Calculated properties

Calculations on KNb<sub>3</sub>S<sub>6</sub> (P2<sub>1</sub>/m) with r2SCAN meta-GGA yield an energy of formation of -1.37 eV/atom.
With r2SCAN meta-GGA, we obtain for B2Fe2Tb (I4/mmm) an energy of formation of -0.35 eV/atom.
With r2SCAN meta-GGA, we obtain for SrPd<sub>9</sub>SbP<sub>4</sub> (P6<sub>3</sub>mc) an energy of formation of -0.59 eV/atom.
Calculations on BaAl<sub>2</sub>Ge<sub>2</sub>O<sub>8</sub> (R-3) with r2SCAN meta-GGA yield an energy of formation of -2.67 eV/atom.